DFT results

At the r2SCAN with hybrid band edges level, a GaN channel with an amorphous Hf0.8Si0.2O2 dielectric (remark: a learned potential made the glass) shows a band offset VBM(GaN) − VBM(Hf0.8Si0.2O2) of 1.19 eV.

At the r2SCAN with HSE06 band edges level, an Al3Sb gate on amorphous Al2O3 (remark: a learned potential made the glass; doubtful) shows a Schottky barrier Φp of 4.60 eV.

According to r2SCAN with HSE06 band edges, a HfTl gate on amorphous Al2O3 (remark: a learned potential made the glass; doubtful) has a Schottky barrier Φp of 4.46 eV.

At the r2SCAN with HSE06 band edges level, a CrRu gate on amorphous HfSiO4 (remark: a learned potential made the glass; doubtful) shows a Schottky barrier Φp of 4.46 eV.

According to r2SCAN with hybrid band edges, a GaN channel with an amorphous Al0.8B0.2O0.33N0.78 dielectric (remark: a learned potential made the glass) has a band offset VBM(GaN) − VBM(Al0.8B0.2O0.33N0.78) of 0.0260 eV.

According to r2SCAN with HSE06 band edges, a Sc3Hf gate on amorphous ZrO2 (remark: a learned potential made the glass; doubtful) has a Schottky barrier Φp of 4.29 eV.

According to r2SCAN with hybrid band edges, a GaN channel with an amorphous Si0.7Hf0.3O2 dielectric (remark: a learned potential made the glass) has a band offset VBM(GaN) − VBM(Si0.7Hf0.3O2) of 2.07 eV.

According to r2SCAN+rVV10 with HSE06 band edges, 1L-PbI2 supported on Pt(111) (remark: this method failed a lab check: a barrier's change between two contacts, against spectra) has a Schottky barrier Φp of 2.05 eV.